[PBEsol] F solutes at the coherent Σ3 (112) twin, tilt axis [1-10], in bcc W, with 1.36 solute atoms per square nanometre (remark: the same calculation in r2SCAN missed its lab check): segregation energy at the most stable site, relative to the most stable site in bulk W (negative = bound) = -1.02 eV